DFT results

When Co substituting for Al at the Σ3 (112)[1-10] symmetric tilt grain boundary in CsCl-type RhAl (one solute atom per 0.87 nm²) is calculated with PBEsol (remark: not checked against measurements), the solute binding energy at the most stable site relative to a substitutional site in bulk RhAl, negative if bound is -0.21 eV.